According to PBE, RhIrO4 (Cmmm) (-1% (100) biaxial strain) has a largest Ir–ligand distance in the first coordination shell of 1.982 Å and an out-of-plane strain normal to (100) of 0.496 %.